Calculated properties

| compound | symmetry | functional | result |
|---|---|---|---|
| Cs2Te5 | C2/m | DFT-r2SCAN | CBM effective mass 0.31 mₑ |
| TlIn₄IBr₄ | Imm2 | DFT-PBEsol | average distance between Br and its 6 nearest neighbours 3.268 angstrom |